Computed values

Within DEVSIM, from AMSET on HSE06's bands, tetragonal gallium antimonate in #113 (carriers: electrons, level: amset-hse06, length: 16, thickness: 5, oxide: 1, gates: 2, supply: 0.7, off: -8) is found to have an n-channel ION of 1154 μA/μm.